| Crystal | System | Theory | Remark | WF after adsorption [eV] |
|---|---|---|---|---|
| θ-TaN(0001), with a full layer of NH in the places of the next N | adsorbed product of the step N-H* + Hf(NMe2)4 → N-Hf(NMe2)3* + HNMe2, θ = 1.12 nm⁻² | r2SCAN on r2SCAN+rVV10 geometries | an idealized termination; the program warned about the relaxation's electronic state; the product may have lower forms | 3.95 |
| bare Cu(111) | intact adsorbed HI, coverage 1.14 per nm² | r2SCAN on r2SCAN+rVV10 geometries | at best metastable, as a reacted form is lower | 4.20 |